Calculated properties

SrMgSb2 in Pnma; r2SCAN+rVV10; antimony 5s occupation number per atom 1.8; normalized first moment of the occupied Sb 5s projected density of states about E_F -9.29 eV; antimony 5p occupation number per atom 4.3; normalized first moment of the occupied Sb 5p projected density of states about E_F -2.51 eV